Computed values

The ligand transfer F* + Ga(NMe2)3 → NMe2* + GaF(NMe2)2, which hands NMe2 to a top Zn atom (originally bonded to 4 F and 1 O) on fluorinated ZnO(10-10) in the wurtzite structure, 11.9×10¹⁴ F/cm² (1.34 nm² supercell) was studied in rev-vdW-DF2//r2SCAN+rVV10 (remark: r2SCAN+rVV10 missed its lab check on barriers; a higher saddle may lie on the way; its electronic state is in doubt; the path was followed in a higher electronic state; the surface is metastable, as it has a lower form), where its intrinsic activation energy (relative to the adsorbed reactant) equals 1.56 eV, its saddle-point energy relative to the separated reactants equals -0.40 eV and its Ea,rev (from the adsorbed products) equals 0.87 eV.
Within r²SCAN, an O atom (bonded to 1 In and 2 Ga; 3.86 Å from the defect) at interstitial H (charge -1; as H on metal; nearest metals Ga at 1.8 Å, In at 1.9 Å, Ga at 3.1 Å, Ga at 3.3 Å and Ga at 3.3 Å) in amorphous In-Ga-Zn oxide (In:Ga:Zn = 1:3:2) (remark: not checked against measurements; a learned potential made the glass; usually not the lowest form at this charge; includes a lasting rearrangement of the glass; without the cell's charged background, about 0.2 eV higher per unit of positive charge; with the core hole its sign may differ) is found to have an initial-state ΔBE(O 1s) vs. the O mean in the defect-free film of 0.31 eV and an O 1s BE shift (initial state only, same atom, defective minus pristine) of -0.02 eV.
Within r²SCAN, an O vacancy plus H close to the interface between amorphous Al₂O₃ and β-phase Ga₂O₃(-201) (3.3 Å deep, β-Ga₂O₃ side of interface 1) (remark: one site in one model; the passivant doesn't stay bonded at the defect; not checked against measurements) is found to have a binding energy (positive if bound) relative to interstitial H 4.3 Å into the β-Ga2O3 (Fermi level at the VBM of β-Ga2O3) of -0.61 eV.
A manganese dopant on a gallium site (MnGa) in cubic gallium(III) arsenide (charge 0, spin 2, about C3v symmetry, nucleus: Ga with 4 As at 2.44 to 2.46 Å, 4.01 Å from the atom with the most spin, mean of 3 alike) was studied in PBEsol on HSE06 geometries, where its local spin population from Voronoi analysis equals 0.011 electrons.
The carbon–vacancy complex (CO–VO) in baddeleyite-type hafnia (O sites with 3 Hf ligands, mean bond length 2.08 Å, and 3 Hf ligands, mean bond length 2.08 Å, net spin moment 1 μB when the charge is +3 and 0 μB when it is +2, metastable geometry at charge +2) was studied in HISS (remark: it has rearranged away from the named sites; one charge is never the lowest (negative U); the host also self-traps holes; such barriers missed their lab check, and real ones can be far lower), where its hole capture barrier from Marcus theory (initial charge state +2) equals 1.07 eV.
the gas-phase dissociative ionization e⁻ + Mo(NMe2)3 → Mo(NMe2)2 + NMe2⁺ (rearranged) + 2 e⁻ was studied in B2GP-PLYP-D3(BJ)//ωB97X-D3(BJ) (remark: not checked against measurements), where its 0 K thermochemical threshold energy equals 8.99 eV.
A Ga atom (bonded to 4 O; 3.71 Å from the defect) at an O vacancy holding one H (charge +1; as H on metal; the missing O was bonded to 4 In; nearest metals In at 2.0 Å, In at 2.0 Å, In at 2.3 Å, In at 3.6 Å and In at 3.6 Å) in amorphous In-Ga-Zn oxide (In:Ga:Zn = 5:1:3) was studied in r²SCAN (remark: not checked against measurements; a learned potential made the glass; without the cell's charged background, about 0.2 eV higher per unit of positive charge; with the core hole its sign may differ), where its initial-state ΔBE(Ga 1s) vs. the Ga mean in the defect-free film equals -0.04 eV and its Ga 1s BE shift (initial state only, same atom, defective minus pristine) equals -0.14 eV.
In–O bond cleavage in In(OH)F(H₂O)-OIn(OH)₂(H₂O) (a cluster model of In₂O₃) by HF₂⁻ in aqueous solution (3 additional explicit waters, etchant concentration 1 mol/L, via initial coordination of the entering group to the metal) was studied in r2SCAN-D4/SMD//B3LYP-D4 (remark: this method missed its lab check; includes the metal's uptake of water; the metal may hold too few waters; forms with a further bridge, which can be much lower, were left out), where its product-complex free energy at 25 °C, referenced to the free reactants equals -76.2 kJ mol⁻¹.
Within r²SCAN, an O atom (bonded to 4 In; 2.58 Å from the defect) at interstitial H (charge +1; as a hydroxyl; nearest metals In at 2.5 Å, Ga at 2.5 Å, In at 2.6 Å, In at 2.7 Å and Zn at 2.8 Å) in amorphous In-Ga-Zn oxide (In:Ga:Zn = 3:1:2) (remark: such values missed their lab check; a learned potential made the glass) is found to have a ¹⁷O quadrupolar coupling constant C_Q of -2.30 MHz and a η (EFG) of 0.70.
the elementary step H₂* → 2H* on Ru(0001) in the presence of 9.8 NH* per nm² (supercell area of 1.02 nm²) was studied in r2SCAN+rVV10//rev-vdW-DF2 (remark: not checked against measurements), where its ΔrE for separately adsorbed species equals -0.48 eV.
H GB diffusion, Σ13 (431)[-111] symmetric tilt boundary in bcc Mo was studied in r²SCAN (remark: this method missed its lab check), where its diffusion barrier of interstitial H along [-111] equals 0.26 eV and its diffusion barrier of interstitial H along [2-57] equals 0.80 eV.
Within rev-vdW-DF2, Al(N(CH₃)₂)2F* → Al(N(CH₃)₂)F* + N(CH₃)₂* on the Al/Ru-terminated RuAl(110) surface is found to have a dTS(Al-N), breaking bond of 2.43 Å, a ν‡ (magnitude of the imaginary frequency, fixed slab) of 67 cm⁻¹, a net Bader charge of the adsorbate at the transition state of 0.00 e and a ZPE(TS) − ZPE(reactant state) of -0.05 eV.
Within rev-vdW-DF2 on r2SCAN+rVV10 geometries, the reaction P=O + H2 → P(H)-OH of one molecule with one P=O bond in B/P co-doped amorphous silica (3 B and 2 P per 14 Si, Si₂₈B₆P₄O₇₅ supercell) (at one 1.46 Å bond picked for a low transition state, with the attacked P bonded to O at 1.46, O at 1.55, O at 1.57 and O at 1.57 Å, and the double bond's O to 1 P) (remark: barely checked against measurements; the glass is a bond-switching model; probably about 0.2 eV too low, to judge by coupled cluster on molecules; the highest of 2 saddles; a higher saddle may lie on the way) is found to have an E(TS) − E(free molecule) − E(empty glass) of 1.41 eV and a barrier to reaction from the molecule's energetically most favourable state beside the bond of 1.13 eV.
the reaction SiCl₄* → SiCl₃* + Cl* on Ni-terminated δ-Ni₂Si(100) (axes b < a < c) precovered with 2.9 CH₂CHCH₂ per nm² (supercell area of 1.05 nm²) was studied in harmonic transition-state theory on rev-vdW-DF2 (remark: this method missed its lab check on clean surfaces' barriers; the layer rearranges into a higher form than its reference, and a lower one may exist; may be too fast, as any rise to the separated fragments isn't counted), where its 200 °C forward rate constant, log10(k/s⁻¹) equals 1.5, its 300 °C forward rate constant, log10(k/s⁻¹) equals 3.3, its 400 °C forward rate constant, log10(k/s⁻¹) equals 4.6 and its log10 of the probability of reaction per impinging gas molecule at 300 °C, provided the layer does not block it equals -8.6.
A Si atom (in a molecule with no bond to the surface; bonded to O and 3 C) of intact adsorbed SiMe3(OH) on amorphous SiO2 with 4.1 OH per nm² (coverage 0.69 per nm²) was studied in r2SCAN+rVV10 (remark: one small patch, and a learned potential made the glass; the surface is metastable, as it has a lower form), where its silicon–oxygen bond length equals 1.68 Å, its silicon–carbon bond length equals 1.86 Å and its height z (z = 0 at the top heavy atom of the adsorbate-free surface) equals 0.1 Å.
an isolated Ti adatom on a freestanding 2H-phase WS₂ monolayer biaxially stretched by 2% was studied in r2SCAN+rVV10, where its most stable charge state for EF at midgap equals 0.00 e.